DFT results

| Crystal | Space group | Theory | Re εr at 633 nm wavelength | ε2 at 633 nm |
|---|---|---|---|---|
| niobium copper silicide Nb₄CuSi | P4/mcc, #124 | r²SCAN | 1.9 | 33 |
| rutile tantalum(IV) oxide | P4₂/mnm, #136 | r²SCAN | -1.5 | 1.4 |
| Y3Mg3Pd2Au | P-62m | r²SCAN | -8.4 | 16 |
| SrPtSn2 | Immm | r²SCAN | -0.24 | 14 |
| strontium copper gallium silicide SrCu₂GaSi | Imm2, #44 | r²SCAN | 4.2 | 16 |
| Ir2SnSi | Pmmn | r²SCAN | -1.1 | 16 |
| barium niobium oxide BaNb₇O₉ | P4/mmm, #123 | r²SCAN | 3.0 | 15 |
| Y4Ru3Ag | P4/mmm | r²SCAN | -0.93 | 12 |
| gamma2′-AuCd | - | r²SCAN | -22 | 17 |
| Hf2CuAuGa2 | P3m1 | r²SCAN | 4.9 | 26 |
| Sr-Ag-Zn compound Sr₄AgZn₃ | Pmm2, #25 | r²SCAN | -8.6 | 7.1 |
| MgNiP | Pnma | r²SCAN | 6.8 | 6.1 |
| Zr6P5 | C2/m | r²SCAN | -5.0 | 19 |
| Mg-Pd-Ga compound Mg₂PdGa | P6₃/mmc, #194 | r²SCAN | -3.2 | 20 |
| TiNbGe | I4/mmm | r²SCAN | -4.0 | 21 |
| Ba2Pt3CuGa4 | P-4m2 | r²SCAN | -7.5 | 16 |
| ordered YSe₀.₂S₀.₈ | C2/m, #12 | r²SCAN | -7.2 | 2.4 |
| platinum zinc bismuth phosphide Pt₇ZnBi₂P₂ | I4/mmm, #139 | r²SCAN | -10 | 31 |
| lead tin selenide PbSnSe₂ | P4/mmm, #123 | r²SCAN+rVV10 | 26 | 24 |
| Ca-Pd-Sn compound Ca₈PdSn₂ | C2/m, #12 | r²SCAN | -0.82 | 15 |
| barium zinc germanide BaZnGe | P6̄m2, #187 | r²SCAN | -1.8 | 11 |
| nickel aluminum germanide Ni₄AlGe | Pmc2₁, #26 | r²SCAN | -6.3 | 17 |
| Ca-Zn-Al compound Ca₂Zn₆Al | P3̄m1, #164 | r²SCAN | -19 | 14 |
| strontium palladium phosphide SrPdP | P6₃/mmc, #194 | r²SCAN | -1.2 | 11 |